First-principles data

[r2SCAN+rVV10] HgGa4As4S(11-20) surface in R3m, rhombohedral: ionisation energy = 5.41 eV
[r2SCAN+rVV10] ZnCN2 in R-3m, (01-12) surface: ionisation energy = 5.25 eV